Computed values

r2SCAN+rVV10 predicts that Li4Se3S (space group P3m1) has a mixing enthalpy with respect to P63/mmc LiS and P63/mmc LiSe of 9.099 meV per atom.